Calculated properties

[the RPA on formation and cohesion (on r²SCAN's orbitals)] B2 FeCo (Pm-3m, no. 221): cohesive energy by the RPA = 4.34 eV per atom